Calculated properties

an isolated La⁰–Pb⁰ atom pair (different orbitals for different spins, lowest state found) was studied in scalar-relativistic r2SCAN, where its net number of unpaired spins (0.4 Å apart) equals 1, its net number of unpaired spins (0.45 Å apart) equals 1, its net number of unpaired spins (0.5 Å apart) equals 1, its net number of unpaired spins (0.6 Å apart) equals 1, its net number of unpaired spins (0.8 Å apart) equals 1 and its net number of unpaired spins (0.9 Å apart) equals 5.